[WOCl₂(OH)₂(H₂O)]⁻(aq), distorted octahedron, spin multiplicity 2 by ωB97M-V/SMD//B3LYP-D4 with no outer waters -> W partial atomic charge (IAO) 1.71 e, mean IAO ligand charge ⟨q(Cl)⟩ -0.58 e, net charge on the water ligand from IAO population analysis 0.11 e, mean IAO charge of the hydroxo ligands -0.49 e, IAO partial charge on the oxo oxygen -0.67 e, intrinsic atomic orbital (IAO) charge of the most positive hydrogen 0.429 e